Simulation summary

formula	space group	case	method	remark	substitution energy [eV]
molybdenum triiodide (MoI3)	Pmmn	Br replacing I (Br_I) (site 2 of 4), 1 of 24 replaced	r2SCAN+rVV10	-	-0.4
Nb2AlC MAX phase	-	Mn replacing Al (Mn_Al), 1 of 8 replaced	PET-OMat-S (machine-learned potential)	-	1.4
alpha-TiAu	-	Bi replacing Ti (Bi_Ti), 1 of 16 replaced	GGA-PBEsol	-	1.7
ordered CuIn0.5Ga0.5S2	I-42m	Pb replacing Cu (Pb_Cu), 1 of 8 replaced	r²SCAN	-	2.2
CsLiHgSe2	I-4m2	Zn replacing Li (Zn_Li), 1 of 5 replaced	HSE	doubtful: it includes the strain energy of another functional's geometry	2.2
Mo3Te4	R-3	Ag replacing Mo (Ag_Mo), 1 of 12 replaced	HSE	-	1.5
chalcopyrite cadmium germanium arsenide	I-42d	Li replacing Cd (Li_Cd), 1 of 8 replaced	WC	doubtful: it includes the strain energy of another functional's geometry	-0.2
GeSiC3	Cm	Sn replacing C (Sn_C) (site 6 of 6), 1 of 18 replaced	SevenNet-l3i5 (machine-learned potential)	doubtful: it relaxed to a cell whose proportions differ from the given one's by over 8%	0.3
L12 Fe3Ga	-	In replacing Ga (In_Ga), 1 of 8 replaced	TM	doubtful: it includes the strain energy of another functional's geometry	1.4
MgCd2O3	Cmc21	Ag replacing Cd (Ag_Cd), 1 of 12 replaced	MACE-MPA-0 (machine-learned potential)	-	2.4
Ga6AlP2As5	Cm	Si substituting for P (next to 1 Al and 3 Ga), 1 in 6	PET-OMat-S (machine-learned potential)	-	1.4
BaWO4	P21/m	Se substituting for O (site 2 of 3), 1 in 16	WC	doubtful: it includes the strain energy of another functional's geometry	3.2
HfSeTe	Cm	I replacing Te (I_Te) (site 4 of 5), 1 of 10 replaced	rev-vdW-DF2	doubtful: it includes the strain energy of another functional's geometry	-0.5
MgAu6	P4/mmm	In replacing Au (In_Au) (8-fold site), 1 of 24 replaced	r2SCAN+SOC	doubtful: it includes the strain energy of another functional's geometry	-0.7
Cu2CdSiS2Se2	C2	Hg replacing Cd (Hg_Cd), 1 of 4 replaced	GGA-PBEsol	-	0.8
WAl5	P6322	Hg replacing Al (Hg_Al) (site 1 of 3), 1 of 30 replaced	GGA-PBEsol	-	1.6